DFT results

According to r²SCAN, RhPd3 (Pm-3m) has a plasma frequency of 6.65 eV, a rms Fermi velocity of 4.30 ×10⁵ m/s, a resistivity times mean free path of 5.92 ×10⁻¹⁶ Ω m² and a spin polarisation of current of 2 %.
At the r2SCAN+U level, CuSe2O5 (P21/c) shows a magnetic moment of 0.00 μB per atom.
At the r²SCAN level, intermetallic Fe4NiPt (Pmmm) shows a formation energy of -0.12 eV per atom.
According to r²SCAN, PtAsSe (P213) has a reflectance (450 nm) of 46 %, a reflectance (550 nm) of 43 %, a reflectance (633 nm) of 35 % and a reflectance (650 nm) of 35 %.